formula	space group	theory	result
Ti3Ni2Pd	P4/mmm, #123	r2SCAN meta-GGA	B0 157 GPa
Sb3As	Pmm2, #25	r2SCAN+rVV10	formation enthalpy 0.0 eV atom⁻¹